First-principles data

## N at the [-111] Σ13 (431) symmetric tilt grain boundary in fcc Cu, area per solute atom of 0.98 nm²
PBEsol results
remark: the same calculation in r2SCAN missed its lab check
segregation energy from interstitial solution in bulk copper to the energetically most favourable site (negative if bound): -0.77 eV

## diamond cubic Si in Fd-3m, B on Si's site next to interstitial Co, charge 0, spin 1, about C3v symmetry, nucleus: B with 4 Si at 2.09 to 2.15 Å and 1 Co at 2.17 Å, part of the defect, 2.17 Å from the atom with the most spin
HSE06 results
remark: in a test radical the isotropic part was over 25% off the all-electron value
A(¹¹B) principal value (smallest in magnitude): 1.37 MHz
intermediate-magnitude principal value of A(¹¹B): 1.37 MHz
principal ¹¹B hyperfine coupling constant with the largest absolute value: 3.61 MHz
core spin-polarisation contribution to the ¹¹B Fermi contact term: -3.15 MHz